DFT results

Task: estimate the r²SCAN result for C_Hf defect near the interface between amorphous HfO2 and the amorphous InGaZn4O7 beneath it (site in the amorphous HfO2 film, 1.2 Å off interface 1, CN = 5 (O)) (remark: one site in one model; a metastable level in HSE06; includes a wider rearrangement of the stack; involves a charge at which the stack's own anions bond to each other; the same calculation in HSE06 missed its lab check).
Answer: Fermi level above the amorphous InGaZn4O7 VBM at which charge states +2 and +1 have equal formation energy 1.20 eV

Q: What does HISS give for N_O defect near the interface between amorphous Al2O3 and the amorphous InGaZn4O7 beneath it (site in the amorphous InGaZn4O7 film, 2.2 Å off interface 1, CN = 4 (Zn)) (remark: one site in one model; a metastable level in HSE06; the glass itself may hold the carrier; includes a wider rearrangement of the stack; not converged with the cell's size; the same calculation in HSE06 missed its lab check)?
A: The Fermi level above the amorphous InGaZn4O7 VBM at which charge states +2 and +1 have equal formation energy is 2.55 eV.